SiMe4 adsorbed on W(110), with half a layer of O in threefold hollows (2×1), molecularly adsorbed at 0.88 per nm² / r2SCAN+rVV10 / shortest adsorbate-surface H(ads)···W(surf) contact (non-bonded) 2.86 Å